Calculated properties

Task: estimate the r²SCAN+U result for CoFe3Cr2(PO4)6 (space group R3).
Answer: mean Bader basin volume (Co) 7.7 Å³, mean Bader basin volume (Fe) 7.5 Å³, mean Bader basin volume (Cr) 8.8 Å³, mean Bader basin volume (P) 2.8 Å³ and mean Bader basin volume (O) 14.7 Å³

Q: What does DFT-r2SCAN give for Tb5O4(SeO3)2Cl3 (space group C2/m)?
A: The mean Bader basin volume (Tb) is 14.1 Å³, the mean Bader basin volume (Se) is 14.7 Å³, the mean Bader basin volume (Cl) is 30.3 Å³ and the mean Bader basin volume (O) is 13.5 Å³.